Calculations on hexagonal ZnSiN2 (zinc silicon nitride) (P-6m2, hexagonal) with PBE+D3(BJ) yield a lattice parameter a of 3.137 angstrom, a cell length c of 5.404 angstrom, a mass density of 4.381 g/cm³ and a mean distance to the closest neighbouring atom of 1.811 angstrom.